ScInAl2N4 in Cm by DFT-PBEsol -> static permittivity 55